Pd₅MnMg₂ [#55] / r²SCAN / quadrupole coupling size (Mn) 14.2 MHz / highest NQR line (Mn) 4.20 MHz
GaZnTi₄C₂ [#187] / r²SCAN / quadrupole coupling size (Ga) 64.6 MHz / highest NQR line (Ga) 32.3 MHz / field gradient Vzz (C) 0.22 ×10²¹ V/m² / field gradient's asymmetry (C) 0.00
TiThAsO [#129] / r²SCAN / quadrupole coupling size (Ti) 6.25 MHz / highest NQR line (Ti) 1.34 MHz / field gradient Vzz (As) -2.28 ×10²¹ V/m² / field gradient's asymmetry (As) 0.04 / quadrupole coupling size (As) 17.1 MHz / highest NQR line (As) 8.57 MHz
SnNbRu₂ [#139] / r²SCAN / quadrupole coupling size (Nb) 4.84 MHz / highest NQR line (Nb) 0.807 MHz / field gradient Vzz (Sn) 2.24 ×10²¹ V/m² / field gradient's asymmetry (Sn) 0.00
LaNaI₄ [#10] / r2SCAN+rVV10 / quadrupole coupling size (La) 34.8 MHz / highest NQR line (La) 7.34 MHz
Au₄PdTa [#12] / r²SCAN / quadrupole coupling size (Pd) 90.4 MHz / highest NQR line (Pd) 25.0 MHz
NpBa₂CsI₈ [#10] / r2SCAN+U / quadrupole coupling size (Ba) 25.7 MHz / highest NQR line (Ba) 13.4 MHz
Pu₂BaLiN₄ [#63] / r²SCAN / quadrupole coupling size (Ba) 59.3 MHz / highest NQR line (Ba) 30.5 MHz
Au₆CuPd₂ [#12] / r²SCAN / quadrupole coupling size (Cu) 2.64 MHz / highest NQR line (Cu) 1.33 MHz
Ga2Te2ICl [Cm] / r2SCAN+rVV10 / quadrupole coupling size (Cl) 37.3 MHz / highest NQR line (Cl) 18.6 MHz
KLiRhF5 [C2/c] / r²SCAN / quadrupole coupling size (Li) 0.051 MHz / highest NQR line (Li) 0.027 MHz / field gradient Vzz (Rh) 4.74 ×10²¹ V/m² / field gradient's asymmetry (Rh) 0.95
C₁₄H₁₈MgO [#15] / r2SCAN+rVV10 / quadrupole coupling size (O) 12.2 MHz / highest NQR line (O) 3.35 MHz